DFT results

Calculations on Co3MgNa2O8 in #12 with r2SCAN+U shifted to the HSE06 gap yield an absorption threshold for vertical transitions at α = 1 μm⁻¹ of 3.03 eV, a computed onset–gap separation (E_onset − E_gap) of 0.18 eV, an absorption threshold for vertical transitions at α = 10 μm⁻¹ of 3.22 eV, a 589 nm absorption coefficient due to k-conserving transitions of 0.00 per μm and an ideal solar cell efficiency for a 0.5 μm thick absorber with direct absorption only of 4.1 %.

With DFT-r2SCAN, we obtain for Mo2VW2 in #166 a DOS at the Fermi level of 0.44 per eV per atom.